Computed values

m-HfO₂, Li interstitial neighboring Ca on the Hf site (Liᵢ–Ca_{Hf}), charge -1, atom: Ca with 7 O at 2.22 to 2.41 Å and 1 Li at 2.33 Å, part of the defect / HSE06 ΔSCF on r2SCAN geometries (remark: such values missed their lab check, which had only other elements) / core-level Ca 2p binding-energy shift (relative to Ca on Hf's site at charge -2) 0.25 eV